Relaxed structures from a DFT study of interstitial H at the In core of the 30° Shockley partial in InP (F-43m)

They can include metastable forms and reference structures, such as a clean host or a free molecule. Learned potentials proposed many of the starting structures, and made any amorphous part.

The defect in the dipole's cell (HIn288P288, charge +1), relaxed in r2SCAN:
577
Lattice="22.3452 -20.4671 0.9988 21.172 20.4671 -0.9253 0 0 16.707" pbc="T T T"
P 13.006 9.789 -0.4
In 27.542 7.225 -0.254
P 27.511 9.778 -0.258
In 15.435 10.629 -0.273
In 29.907 10.644 -0.344
P 17.894 6.387 -0.224
P 25.139 6.374 -0.194
In 20.311 7.227 -0.189
P 20.284 9.782 -0.206
In 22.697 10.629 -0.202
P 15.468 13.193 -0.249
P 22.7 13.185 -0.163
In 17.894 14.041 -0.172
In 25.105 14.036 -0.199
In 25.206 3.821 -0.127
P 17.967 16.6 -0.08
P 25.131 16.591 -0.115
In 20.392 17.469 -0.058
In 15.858 0.442 0.038
In 22.935 0.414 0.026
P 13.522 -0.481 0.143
In 20.699 -2.987 0.175
In 13.548 -3.035 0.296
In 27.979 -3.01 0.256
P 30.527 -7.233 0.401
P 32.992 -3.764 0.42
In 11.176 -6.567 0.484
In 32.953 -6.35 0.502
P 11.227 -4.052 0.496
P 8.737 -7.283 0.619
In 6.348 -3.005 0.739
In 35.438 -2.928 0.853
P 6.396 -0.442 0.874
In 4.063 0.47 0.994
P 42.964 -0.44 1.098
In 40.572 0.425 1.163
P 4.409 3.004 1.246
P 35.614 -0.393 1.268
In 6.861 3.833 1.308
P 6.922 6.389 1.425
In 35.93 3.894 1.516
P 9.977 -0.638 1.634
P 35.968 6.441 1.554
In 9.36 7.203 1.622
P 11.893 2.921 1.722
P 33.526 3.123 1.688
In 31.144 7.284 1.695
P 31.13 9.828 1.725
In 11.796 10.663 1.673
In 14.302 3.825 1.848
P 14.244 6.383 1.768
P 28.758 6.388 1.825
P 16.654 9.785 1.825
In 26.309 10.629 1.838
In 28.812 3.833 1.898
P 21.522 6.376 1.906
In 16.669 7.227 1.854
In 23.931 7.225 1.895
P 23.902 9.78 1.883
In 19.074 10.631 1.881
P 19.093 13.19 1.918
P 26.305 13.184 1.875
In 21.508 14.044 1.935
P 31.259 -0.458 1.994
P 19.18 2.974 1.957
P 26.417 2.969 1.965
In 21.591 3.821 1.974
P 21.569 16.602 2.027
In 23.98 17.469 2
P 24.141 -0.45 2.127
In 12.246 0.41 2.147
In 19.343 0.425 2.138
In 26.525 0.417 2.116
In 21.939 -16.619 2.248
P 16.944 -0.429 2.188
P 19.531 -17.483 2.293
P 22.006 -14.062 2.335
In 24.422 -13.212 2.343
In 21.99 -6.397 2.344
P 21.921 -3.843 2.269
In 17.1 -2.982 2.303
In 24.331 -3 2.281
In 33.507 0.66 2.332
In 17.202 -13.19 2.395
P 24.444 -10.654 2.375
P 17.2 -10.638 2.426
In 19.609 -9.795 2.377
In 26.864 -9.813 2.423
P 26.853 -7.253 2.392
P 19.58 -7.24 2.361
In 14.751 -6.405 2.449
P 14.707 -3.849 2.411
P 29.224 -3.848 2.373
In 31.638 -2.961 2.421
In 29.274 -6.408 2.471
In 9.963 -3.103 2.479
P 31.727 -10.688 2.568
In 12.374 -9.819 2.564
P 12.356 -7.27 2.608
P 34.168 -7.228 2.615
In 7.532 -6.434 2.715
In 36.603 -6.405 2.829
P 7.56 -3.884 2.777
In 7.827 0.43 2.805
P 36.667 -3.844 2.921
In 39.114 -3.009 3.016
P 2.978 -0.439 3.101
P 39.371 -0.459 3.231
In 0.591 0.436 3.158
In 36.983 0.377 3.336
P 8.136 2.93 3.38
P 37.101 2.959 3.563
In 10.593 3.724 3.749
P 10.585 6.308 3.733
In 34.773 7.273 3.66
In 32.375 3.99 3.8
P 32.344 6.516 3.787
In 13.001 7.21 3.84
P 13.007 9.783 3.78
In 29.924 10.659 3.824
In 27.55 7.241 3.915
P 27.523 9.795 3.916
In 15.433 10.632 3.904
P 15.459 13.196 3.928
P 15.525 2.97 3.974
P 30.033 2.968 3.964
In 17.952 3.817 4.032
In 25.207 3.828 4.044
P 17.887 6.373 3.955
P 25.148 6.382 3.98
In 20.305 7.222 3.989
P 20.286 9.78 3.971
In 22.699 10.633 3.975
P 22.716 13.193 4.012
In 17.885 14.038 4.009
In 25.124 14.053 3.977
In 30.115 0.391 4.121
P 22.809 2.97 4.07
P 17.951 16.596 4.109
P 25.192 16.614 4.06
In 20.371 17.463 4.124
P 27.727 -0.453 4.214
P 20.568 -0.441 4.218
In 15.661 0.425 4.241
In 22.955 0.419 4.207
P 23.133 -17.474 4.334
In 25.554 -16.612 4.342
In 18.322 -16.626 4.39
P 25.629 -14.056 4.436
In 20.798 -13.208 4.429
P 23.205 -7.245 4.44
P 25.557 -3.85 4.387
P 18.315 -3.842 4.385
In 20.715 -2.992 4.353
In 27.972 -2.997 4.433
P 13.222 -0.436 4.372
P 18.389 -14.064 4.47
In 28.054 -13.211 4.505
P 20.812 -10.649 4.464
P 28.091 -10.649 4.522
In 16.002 -9.798 4.526
In 23.226 -9.803 4.46
P 15.974 -7.247 4.52
In 18.376 -6.396 4.452
In 25.623 -6.407 4.469
In 13.476 -2.987 4.478
P 13.601 -10.653 4.619
In 30.519 -9.802 4.636
P 30.533 -7.227 4.576
P 32.99 -3.732 4.556
In 11.114 -6.359 4.67
In 32.951 -6.32 4.668
P 11.058 -3.768 4.69
P 8.733 -7.256 4.793
In 6.435 -2.998 4.907
In 35.46 -2.973 5.015
P 6.741 -0.439 4.998
In 4.297 0.428 5.136
In 33.593 0.653 5.13
P 42.89 -0.444 5.287
In 40.504 0.429 5.36
P 4.447 2.983 5.413
P 35.84 -0.471 5.467
In 6.885 3.817 5.465
P 6.934 6.379 5.588
In 35.956 3.901 5.665
P 35.98 6.447 5.734
In 9.365 7.204 5.791
In 11.795 10.67 5.845
P 11.841 2.887 5.929
P 33.568 3.105 5.851
In 31.134 7.309 5.888
P 31.127 9.848 5.907
In 14.273 3.794 6.037
In 28.805 3.839 6.025
P 14.23 6.359 5.95
P 28.754 6.396 5.997
In 16.657 7.215 6.029
P 16.65 9.776 5.999
In 26.308 10.625 6.013
P 19.189 2.975 6.133
P 26.414 2.972 6.135
P 21.525 6.376 6.082
In 23.934 7.223 6.069
P 23.901 9.778 6.059
In 19.072 10.624 6.056
P 19.097 13.183 6.091
P 26.299 13.177 6.057
In 21.511 14.043 6.106
P 31.473 -0.384 6.189
In 21.598 3.823 6.15
P 21.577 16.602 6.192
In 23.987 17.478 6.157
P 16.966 -0.437 6.289
P 24.143 -0.447 6.312
In 19.359 0.425 6.281
In 26.527 0.419 6.283
In 21.928 -16.614 6.426
P 19.517 -17.48 6.468
P 22.002 -14.057 6.512
In 24.416 -13.2 6.521
P 19.581 -7.237 6.546
In 21.992 -6.395 6.526
P 14.709 -3.856 6.538
P 21.922 -3.841 6.456
P 29.257 -3.819 6.537
In 17.101 -2.988 6.46
In 24.332 -2.997 6.46
In 17.211 -13.186 6.57
P 17.204 -10.633 6.61
P 24.446 -10.642 6.551
In 19.612 -9.792 6.558
In 26.868 -9.8 6.601
P 26.865 -7.238 6.567
In 14.758 -6.41 6.607
In 29.288 -6.384 6.643
In 31.676 -2.912 6.578
In 12.103 0.403 6.567
P 31.729 -10.688 6.741
In 12.375 -9.821 6.699
P 12.36 -7.274 6.698
P 34.162 -7.22 6.783
In 7.527 -6.449 6.903
In 9.927 -3.101 6.918
In 36.599 -6.411 7.015
P 7.528 -3.903 6.998
P 36.655 -3.852 7.115
In 39.095 -2.999 7.202
P 3.01 -0.427 7.189
In 7.683 0.448 7.232
In 0.616 0.437 7.274
P 39.33 -0.447 7.451
In 36.95 0.455 7.565
P 8.091 2.966 7.582
P 9.933 -0.628 7.744
P 37.108 3.007 7.744
In 34.766 7.29 7.832
In 10.561 3.744 7.946
In 32.356 3.932 7.921
P 10.575 6.323 7.912
P 32.352 6.476 7.949
In 12.996 7.216 8.015
P 13.006 9.79 7.953
In 29.906 10.649 8.008
P 15.554 2.976 8.147
P 29.999 3.01 8.124
P 17.894 6.389 8.13
In 27.543 7.229 8.091
P 20.284 9.783 8.148
P 27.512 9.782 8.094
In 15.436 10.627 8.081
P 15.469 13.19 8.104
In 30.15 0.463 8.189
In 17.966 3.838 8.202
In 25.213 3.821 8.222
P 25.141 6.375 8.16
In 20.311 7.228 8.164
In 22.697 10.63 8.151
P 22.7 13.186 8.191
In 17.895 14.037 8.181
In 25.106 14.037 8.155
P 25.132 16.591 8.239
P 22.811 2.967 8.251
P 17.97 16.596 8.273
In 20.394 17.468 8.296
P 20.541 -0.431 8.404
P 27.775 -0.437 8.356
In 15.856 0.443 8.393
In 22.947 0.415 8.392
P 23.14 -17.474 8.5
In 25.563 -16.614 8.5
In 20.702 -2.983 8.531
P 13.521 -0.479 8.497
In 18.34 -16.614 8.573
P 18.396 -14.056 8.648
P 25.633 -14.057 8.601
In 20.804 -13.203 8.609
P 20.82 -10.645 8.641
In 23.233 -9.798 8.639
P 23.216 -7.24 8.617
In 18.365 -6.388 8.631
In 25.633 -6.397 8.643
P 18.296 -3.831 8.564
P 25.575 -3.839 8.56
In 13.549 -3.034 8.65
In 27.992 -2.984 8.591
In 28.061 -13.223 8.671
P 28.092 -10.656 8.696
In 15.988 -9.79 8.703
P 15.957 -7.235 8.701
P 32.975 -3.744 8.731
P 13.577 -10.624 8.797
In 30.517 -9.806 8.81
P 30.529 -7.23 8.751
In 11.177 -6.565 8.837
In 32.949 -6.33 8.842
P 11.227 -4.05 8.85
P 8.737 -7.279 8.972
In 6.348 -3.005 9.093
In 35.422 -2.955 9.186
P 6.396 -0.442 9.228
In 4.063 0.47 9.348
P 42.973 -0.441 9.451
In 40.584 0.429 9.51
P 35.669 -0.416 9.602
P 4.409 3.004 9.601
In 6.861 3.834 9.662
P 6.922 6.39 9.778
In 35.948 3.894 9.851
P 35.974 6.442 9.902
P 9.976 -0.638 9.987
P 33.524 3.164 10.014
In 9.36 7.205 9.975
In 31.144 7.301 10.045
In 11.795 10.669 10.024
P 11.892 2.922 10.075
P 14.244 6.384 10.121
P 31.131 9.843 10.08
In 14.301 3.827 10.202
In 28.813 3.852 10.22
P 28.76 6.404 10.176
In 16.668 7.228 10.209
In 23.932 7.227 10.246
P 16.654 9.786 10.18
P 23.903 9.781 10.236
In 19.075 10.632 10.236
In 26.31 10.629 10.191
P 26.306 13.184 10.229
P 31.267 -0.467 10.307
P 19.181 2.976 10.311
P 26.429 2.971 10.317
In 21.592 3.824 10.325
P 21.523 6.378 10.259
P 19.093 13.19 10.274
In 21.508 14.044 10.289
In 33.505 0.663 10.4
P 21.569 16.602 10.382
In 23.98 17.469 10.354
P 16.945 -0.426 10.543
P 24.194 -0.438 10.48
In 12.244 0.411 10.5
In 19.343 0.428 10.492
In 26.595 0.419 10.452
P 19.531 -17.481 10.646
In 21.941 -16.617 10.602
P 21.933 -3.835 10.623
In 24.345 -2.991 10.632
P 22.007 -14.059 10.688
In 17.207 -13.187 10.746
In 24.423 -13.209 10.697
P 24.446 -10.65 10.729
In 19.614 -9.791 10.73
P 19.586 -7.235 10.714
P 26.857 -7.246 10.744
In 21.998 -6.39 10.697
P 29.232 -3.84 10.715
In 17.102 -2.979 10.656
P 17.205 -10.635 10.778
In 26.866 -9.808 10.775
In 14.753 -6.402 10.802
In 29.278 -6.402 10.82
P 14.709 -3.846 10.764
In 9.963 -3.102 10.832
In 31.652 -2.975 10.76
P 31.727 -10.685 10.921
In 12.377 -9.813 10.916
P 12.358 -7.265 10.962
P 34.165 -7.219 10.959
In 7.533 -6.434 11.07
P 7.56 -3.884 11.131
In 36.602 -6.408 11.18
In 7.827 0.43 11.158
P 36.663 -3.844 11.264
In 39.115 -3.018 11.367
P 2.978 -0.439 11.456
In 0.591 0.437 11.515
P 39.396 -0.468 11.583
In 37.023 0.372 11.68
P 8.136 2.93 11.734
P 37.096 2.958 11.915
In 34.785 7.284 12.007
In 10.593 3.725 12.103
In 32.394 4.023 12.147
P 10.585 6.31 12.086
P 32.352 6.539 12.137
P 13.006 9.787 12.131
In 13.001 7.212 12.192
In 29.924 10.661 12.183
P 15.525 2.971 12.327
P 30.04 3.043 12.316
P 17.887 6.375 12.308
P 25.148 6.384 12.333
In 20.305 7.223 12.342
In 27.55 7.243 12.269
P 20.286 9.781 12.325
P 27.523 9.796 12.271
In 15.432 10.635 12.258
In 22.7 10.634 12.328
P 15.457 13.2 12.284
In 25.125 14.052 12.331
In 30.171 0.505 12.39
P 22.812 2.972 12.42
In 17.951 3.818 12.384
In 25.209 3.83 12.39
P 22.716 13.193 12.366
In 17.884 14.039 12.364
P 25.192 16.614 12.414
In 22.968 0.421 12.546
P 17.947 16.597 12.465
In 20.369 17.464 12.478
P 20.579 -0.438 12.565
P 27.808 -0.431 12.579
In 15.659 0.426 12.594
P 23.133 -17.473 12.689
In 18.323 -16.625 12.744
In 25.554 -16.611 12.696
P 18.319 -3.839 12.737
P 25.577 -3.835 12.741
In 20.719 -2.989 12.704
P 13.22 -0.435 12.726
P 18.39 -14.064 12.823
P 25.63 -14.054 12.79
In 20.8 -13.206 12.782
P 20.815 -10.646 12.817
In 23.23 -9.797 12.813
P 23.213 -7.238 12.794
In 18.38 -6.392 12.805
In 25.632 -6.397 12.822
In 13.476 -2.986 12.831
In 27.996 -2.988 12.78
In 28.054 -13.21 12.858
P 28.091 -10.647 12.875
In 16.007 -9.793 12.878
P 15.977 -7.244 12.873
P 30.533 -7.223 12.929
P 32.989 -3.73 12.915
P 13.606 -10.646 12.971
In 30.519 -9.801 12.989
In 11.114 -6.358 13.025
In 32.955 -6.327 13.02
P 11.058 -3.767 13.043
P 8.733 -7.255 13.149
In 33.808 0.79 13.163
In 6.435 -2.998 13.261
In 35.464 -2.987 13.363
P 6.741 -0.439 13.352
In 4.297 0.428 13.49
P 42.886 -0.444 13.644
In 40.501 0.431 13.726
P 35.872 -0.485 13.824
P 4.447 2.983 13.767
In 6.885 3.817 13.819
P 6.934 6.379 13.941
In 35.959 3.908 14.027
P 35.977 6.45 14.086
In 9.365 7.204 14.144
P 33.558 3.101 14.207
In 31.138 7.301 14.25
In 11.796 10.668 14.199
P 11.841 2.887 14.282
P 14.229 6.36 14.303
P 31.128 9.841 14.263
In 14.273 3.795 14.39
In 28.792 3.846 14.401
P 21.524 6.376 14.434
P 28.754 6.399 14.354
In 16.657 7.216 14.383
In 23.934 7.223 14.422
P 16.649 9.777 14.353
P 23.901 9.777 14.413
In 19.071 10.625 14.41
In 26.308 10.624 14.368
P 19.096 13.184 14.445
P 26.299 13.177 14.411
P 19.188 2.975 14.484
P 26.407 2.974 14.487
In 21.598 3.823 14.5
In 21.511 14.044 14.459
P 21.576 16.602 14.545
In 23.986 17.478 14.511
P 31.292 -0.46 14.624
P 16.967 -0.437 14.639
In 19.36 0.425 14.626
In 26.527 0.425 14.618
P 24.145 -0.447 14.654
P 19.513 -17.478 14.824
In 21.926 -16.614 14.781
P 21.924 -3.84 14.807
In 17.101 -2.989 14.812
In 24.335 -2.997 14.812
P 22.001 -14.057 14.866
In 17.212 -13.187 14.925
In 24.416 -13.2 14.874
P 24.446 -10.642 14.905
In 19.612 -9.792 14.911
P 19.581 -7.237 14.899
P 26.864 -7.238 14.922
In 21.992 -6.395 14.878
P 14.709 -3.857 14.89
P 29.26 -3.818 14.9
In 12.103 0.403 14.921
P 17.203 -10.635 14.964
In 26.868 -9.801 14.955
In 14.758 -6.411 14.96
In 29.288 -6.39 14.999
In 31.707 -3.013 14.991
P 31.729 -10.687 15.095
In 12.375 -9.823 15.053
P 12.36 -7.276 15.051
P 34.162 -7.221 15.138
H 32.496 0.182 15.055
In 7.527 -6.45 15.259
In 9.927 -3.101 15.272
In 36.597 -6.405 15.372
P 7.528 -3.903 15.352
P 36.649 -3.842 15.476
P 3.008 -0.427 15.543
In 39.092 -2.993 15.558
In 0.614 0.437 15.63
In 7.684 0.448 15.586
P 39.307 -0.439 15.81
P 8.092 2.966 15.936
In 36.924 0.47 15.96
P 9.933 -0.629 16.098
P 37.1 3.019 16.109
In 34.758 7.279 16.19
In 10.562 3.744 16.299
In 32.349 3.887 16.322
P 10.575 6.323 16.265
P 32.349 6.44 16.304
In 12.997 7.215 16.369
P 15.554 2.975 16.5
P 29.98 2.987 16.488
P 22.805 2.966 16.602
In 17.966 3.836 16.555
P 27.677 -0.47 16.729
P 20.533 -0.435 16.75
In 30.015 0.446 16.683
P 23.139 -17.474 16.853
In 18.337 -16.613 16.932
In 25.562 -16.614 16.853
P 25.562 -3.853 16.915
P 18.293 -3.835 16.916
P 18.393 -14.056 17.004
P 25.632 -14.057 16.954
In 20.802 -13.205 16.963
In 28.06 -13.224 17.025
P 28.09 -10.658 17.049
P 20.817 -10.648 16.995
In 23.23 -9.803 16.993
P 23.209 -7.247 16.971
In 18.361 -6.391 16.984
In 25.625 -6.408 17
P 13.572 -10.633 17.15
In 15.984 -9.796 17.057
P 15.953 -7.24 17.054
In 30.516 -9.809 17.165
